Computed values

According to DFT (PBEsol), Au4K6BrCl [I4/mmm] has a calculated band gap of 0.15 eV. According to DFT (PBEsol), AlAgMo3Nb3 [Pmm2] has a bulk modulus of 204 GPa.